crystal, case, theory, remark, potential energy (relative to the slab at rest and the projectile far away) [eV]
rearranged form of bare β-Si3N4(0001), "one impact of a neutral 25 eV C atom, incident along the normal, on a line that passes 1.78 Å from N 0.8 Å below the top and 0.46 Å from Si 1.9 Å below the top, slab at 0 K, at the moment of the greatest force on the projectile", PBEsol on r²SCAN geometries, "not checked against measurements; one trajectory, not a mean", 15.15
"hydroxylated monoclinic HfO2(-111), with 2.3 terminal OH and 2.3 bridging OH per nm², after 4.6 exchanges per nm² of OH for F", "one impact of a neutral 50 eV Ar atom, incident along the normal, aimed at a point 0.1 Å from the highest Hf atom, on a line that passes 1.88 Å from F 0.6 Å above the top and 0.10 Å from Hf 0.4 Å below the top, slab at 0 K, at the moment of the greatest force on the projectile", PBEsol on r²SCAN geometries, "not checked against measurements; the pseudopotentials make the closest collision's repulsion too high; one trajectory, not a mean", 40.45
bare TiN(100), "one impact of a neutral 50 eV Ar atom, incident along the normal, aimed at a point 0.1 Å from the highest Ti atom, on a line that passes 0.10 Å from Ti 0.2 Å below the top and 0.10 Å from N 2.2 Å below the top, slab at 0 K, at the moment of the greatest force on the projectile", r²SCAN+rVV10 on r²SCAN geometries, "not checked against measurements; one trajectory, not a mean", 30.18
rearranged form of amorphous Al2O3 with F, "one impact of a neutral 15 eV Ar atom, incident along the normal, aimed at a point 0.1 Å from the highest Al atom, on a line that passes 0.84 Å from F 1.3 Å above the top and 0.10 Å from Al at the top, slab at 0 K, at the moment of the greatest force on the projectile", r²SCAN+rVV10 on r²SCAN geometries, "not checked against measurements; one trajectory, not a mean; a learned potential made the glass", 4.11
"initially bare Si(100), with buckled dimers (p(2×2)), after adding 13.5 F per nm²", "one impact of a neutral 25 eV Ar atom, incident along the normal, aimed at a point 0.1 Å from the highest atom, which is F, on a line that passes 0.10 Å from F 1.0 Å above the top and 1.01 Å from Si 0.2 Å below the top, slab at 0 K, at the moment of the greatest force on the projectile", r²SCAN+rVV10 on r²SCAN geometries, "not checked against measurements; one trajectory, not a mean", 9.45
bare GaN(10-10) slab, "one impact of a neutral 15 eV Ar atom, incident along the normal, aimed at a point 0.1 Å from the middle of the widest gap between the top atoms, on a line that passes 1.64 Å from N at the top and 1.73 Å from Ga 0.3 Å below the top, slab at 0 K, at the moment of the greatest force on the projectile", PBEsol on r²SCAN geometries, "not checked against measurements; one trajectory, not a mean", 9.32
monolayer of WSe2, "one impact of a neutral 25 eV H atom, incident along the normal, aimed at a point 0.1 Å from the highest W atom, on a line that passes 1.84 Å from Se at the top and 1.87 Å from Se at the top, slab at 0 K, at the moment of the greatest force on the projectile", DFT (r2SCAN), "not checked against measurements; one trajectory, not a mean", 24.67
rearranged form of amorphous SiO2 with F, "one impact of a neutral 25 eV Xe atom, incident along the normal, aimed at a point 0.1 Å from the highest Si atom, on a line that passes 0.89 Å from F 0.8 Å above the top and 0.10 Å from Si 0.4 Å below the top, slab at 0 K, at the moment of the greatest force on the projectile", r²SCAN+rVV10 on r²SCAN geometries, "not checked against measurements; one trajectory, not a mean; a learned potential made the glass", 10.62
clean (110)-oriented molybdenum surface, "one impact of a neutral 25 eV Cl atom, θ_i = 0° from the normal, aim point 0.1 Å off the topmost Mo, impact parameter b = 0.10 Å (top Mo) and 1.47 Å (Mo, 2.1 Å deep), T_slab = 0 K, at peak projectile force F_max", r²SCAN+rVV10 on r²SCAN geometries, "not checked against measurements; one trajectory, not a mean", 18.28